Computed values

When the N_O defect in a-In-Ga-Zn-O with a cation ratio of In:Ga:Zn = 3:1:1 (where the host O atom was bonded to Zn at 1.96, 2.06 and 2.14 Å and to In at 2.08 Å) is calculated with DFT-HSE06 (remark: a learned potential made the glass; not checked against measurements, and a related check on crystals missed; a single hole may be bound too weakly; one site in one model), the effective Hubbard correlation energy U of the defect is 0.38 eV.